When the (110) surface of Ni2MgSn (Fm-3m) (10.8 Å film) is calculated with r²SCAN, the work function is 4.2 eV.

Experimentally, VN (Fm-3m) has a work function of 3.56 eV. We ran DFT-LDA on the vanadium nitride (110) surface (F4̄3m) (13.8 Å film) and found that its work function is 4.8 eV.

When the (110) surface of B2 CoFe (Pm-3m) (5.9 Å film) is calculated with GGA-PBEsol, the work function is 5.0 eV.

When the Hf₂TiC₃ (001) surface (Immm) (4.8 Å film) is calculated with GGA-PBE, the work function is 3.0 eV.